DFT results

We ran r²SCAN+rVV10 on a nanosheet of S1 Te1 W1 (parallel-stacked bilayer, S on top of W) (remark: doubtful) and found that its E_vac − E_VBM is 3.26 eV.
When a sheet of BiSbTe3 is calculated with HSE06 (remark: doubtful), the E_vac − E_VBM is 5.36 eV.
We ran PBE+D3 on a nanosheet of ordered GaTe0.5Se0.5 (parallel-stacked bilayer, Se on top of Te) (remark: doubtful) and found that its E_vac − E_VBM is 4.62 eV.
We ran vdW-DF2 on a nanosheet of ordered In0.5Ga0.5S0.5Se0.5 (two monolayers stacked with a 180° twist, sulfur above gallium) (remark: doubtful) and found that its E_vac − E_VBM is 5.61 eV.
When a nanosheet of Mo1 S2 (untwisted bilayer, S facing a hollow of the other layer) is calculated with PBE+D3(BJ) (remark: doubtful), the E_vac − E_VBM is 5.35 eV.
When a nanosheet of S1 Se1 Sn1 (two monolayers stacked with a 180° twist, sulfur above sulfur) is calculated with LDA (remark: doubtful), the E_vac − E_VBM is 5.92 eV.
We ran PBE+D3(BJ) on a nanosheet of Se2 Sn1 Zn1 (untwisted bilayer, Se facing a hollow of the other layer) (remark: doubtful) and found that its E_vac − E_VBM is 6.14 eV.
We ran vdW-DF-C09 on a sheet of WSeTe (two layers, turned 180°, Te over W) (remark: doubtful) and found that its E_vac − E_VBM is 5.52 eV.
We ran LDA on a sheet of WS2 (two layers, parallel, S over W) (remark: doubtful) and found that its E_vac − E_VBM is 5.51 eV.
We ran HSEsol on a nanosheet of Bi2 Se1 Te2 (parallel-stacked bilayer, Te on top of Bi) (remark: doubtful) and found that its E_vac − E_VBM is 6.21 eV.
When a nanosheet of O2 W1 (untwisted bilayer, O facing a hollow of the other layer) is calculated with PBE, the E_vac − E_VBM is 6.29 eV.
When a nanosheet of Ga1 Se1 (2L, θ = 180°, Se-over-hollow registry) is calculated with HSE06, the E_vac − E_VBM is 5.88 eV.
We ran LDA on a nanosheet of Sb2 Se2 Te1 (two monolayers stacked with a 180° twist, selenium above selenium) and found that its E_vac − E_VBM is 5.45 eV.
When a nanosheet of Co1 O2 is calculated with LDA+U, the E_vac − E_VBM is 8.62 eV.
When a nanosheet of Sb1 Sc1 Se2 Te1 (two monolayers stacked with a 180° twist, tellurium above selenium) is calculated with PBE+D3(BJ) (remark: doubtful: the smearing may have much effect on the result), the E_vac − E_VBM is 3.94 eV.
When a nanosheet of Bi1 Sb1 Sn1 Te4 (double layer, interlayer rotation 180°, Te over a subsurface Te site) is calculated with HSEsol (remark: doubtful), the E_vac − E_VBM is 5.15 eV.
When a nanosheet of Mo1 Se1 Te1 (parallel-stacked bilayer, Te on top of Se) is calculated with PBE+D3(BJ) (remark: doubtful), the E_vac − E_VBM is 5.47 eV.
When a sheet of GeC is calculated with HSE06, the E_vac − E_VBM is 5.29 eV.
We ran r²SCAN+rVV10 on a nanosheet of S1 Se1 W1 (parallel-stacked bilayer, Se on top of S) (remark: doubtful) and found that its E_vac − E_VBM is 5.99 eV.
We ran r²SCAN+rVV10 on a nanosheet of Pt1 Se2 (untwisted bilayer, Se over a subsurface Se site of the other layer) and found that its E_vac − E_VBM is 5.05 eV.
When a sheet of SnS2 is calculated with HSE06, the E_vac − E_VBM is 7.35 eV.
We ran RPBE on a nanosheet of Pt1 S1 Se1 (remark: doubtful) and found that its E_vac − E_VBM is 5.52 eV.
We ran r²SCAN+D3(BJ) on a nanosheet of I2 Mg1 and found that its E_vac − E_VBM is 6.68 eV.
We ran LDA on a nanosheet of Bi1 S4 Sb1 Sn1 (double layer, interlayer rotation 180°, S over a subsurface S site) (remark: doubtful) and found that its E_vac − E_VBM is 5.85 eV.